Computed values

| compound | space group | functional | result |
|---|---|---|---|
| C₁₄H₁₀N₂O₂ | P-1 | r2SCAN+rVV10 | average Bader charge of C 0.31 e; average Bader charge of H 0.07 e; average Bader charge of O -1.20 e; average Bader charge of N -1.34 e |
| CsOH·3H₂O | P2₁/c | r2SCAN+rVV10 | average Bader charge of Cs 0.91 e; average Bader charge of O -1.32 e; average Bader charge of H 0.62 e |
| BaPbCr₂O₈ | C2/m | r2SCAN | average Bader charge of Ba 1.71 e; average Bader charge of Pb 1.60 e; average Bader charge of Cr 2.18 e; average Bader charge of O -0.96 e |
| MgCo3B2 | P6422 | r2SCAN | average Bader charge of Mg 1.62 e; average Bader charge of Co -0.24 e; average Bader charge of B -0.46 e |
| LaZn₉Ga₃ | C2/m | r2SCAN | average Bader charge of La 1.37 e; average Bader charge of Zn -0.06 e; average Bader charge of Ga -0.27 e |
| neodymium sulfide iodide | R-3m | r2SCAN+rVV10 | average Bader charge of Nd 1.95 e; average Bader charge of S -1.28 e; average Bader charge of I -0.68 e |
| LaMg₂Pd₉ | P4/mmm | r2SCAN | average Bader charge of La 1.47 e; average Bader charge of Mg 1.62 e; average Bader charge of Pd -0.52 e |
| Co₃Pt | Cmmm | r2SCAN | average Bader charge of Co 0.26 e; average Bader charge of Pt -0.79 e |
| RbPa(PO4)2 | P-3 | r2SCAN | average Bader charge of Rb 0.92 e; average Bader charge of Pa 3.15 e; average Bader charge of P 3.86 e; average Bader charge of O -1.48 e |
| Si(NH₃)₂F₄·2NH₃ | Cmce | r2SCAN+rVV10 | average Bader charge of Si 3.36 e; average Bader charge of N -1.29 e; average Bader charge of H 0.44 e; average Bader charge of F -0.88 e |
| GaAlTeO₆ | P4₂nm | r2SCAN | average Bader charge of Ga 2.07 e; average Bader charge of Al 2.60 e; average Bader charge of Te 3.50 e; average Bader charge of O -1.36 e |
| Li₂AgPb | F-43m | r2SCAN | average Bader charge of Li 0.86 e; average Bader charge of Ag -0.79 e; average Bader charge of Pb -0.93 e |